1. ZrSnS4, sheet, +2% uniaxial strain in its plane, at right angles to a shortest lattice vector: PBE lattice constant a 3.666 Å, lattice constant b 6.606 Å, mean distance to the nearest neighbour 2.569 Å, height between the outermost atoms 2.901 Å, shortest distance from S to its first shell of neighbours 2.565 Å, longest distance from S to its first shell of neighbours 2.673 Å
2. Li3Zn [Fm-3m], lattice fixed to that of Li3Au: PBEsol bulk modulus 31 GPa
3. BaHfO6SrTi [Pmm2]: PW91 (remark: doubtful) hole mass (harmonic mean over directions) 1.205 m_e
4. K2NaGaAs2 [Ibam], -2% biaxial strain in the (001) plane: PBEsol longest distance from Na to its first shell of neighbours 3.382 Å, strain normal to the (001) plane 1.075 %